Computed values

orthorhombic Al₂SiO₅ in Cmcm, orthorhombic by DFT-r2SCAN -> static εr 11.3 [observed: Al2SiO5 (sillimanite, Pnma): static permittivity = 4.8 (radio frequency)]
ilmenite LiNbO₃, biaxially strained by +1% in the (0001) plane by DFT-r2SCAN -> static εr 23.5 [observed: unstrained LiNbO3 (R3c): static permittivity = 28 (single crystal, along polar axis)]
tetragonal Cs₂Mg₂PBi in P4mm, tetragonal by DFT-PBEsol (remark: doubtful) -> static εr 13.9
CaC2-type BaO₂ by DFT-r2SCAN -> static εr 14.0 [observed: static permittivity = 10.7 (C11, at 2 MHz)]
RbMg4SbBi2 in P4/mmm by r2SCAN+D3(BJ)-ATM (remark: doubtful) -> static εr 14.4
monoclinic MgV₂O₆ in C2/m, monoclinic, biaxially strained by -0.8% in the (001) plane by DFT-r2SCAN (remark: doubtful: this method may have relaxed the cell to another structure than the given one) -> static εr 10.9
CsAuZnTeSe in C2/m by DFT-PBEsol -> static εr 10.9
Na2YInO4 in P2/m by r2SCAN+D3(BJ) -> static εr 11.5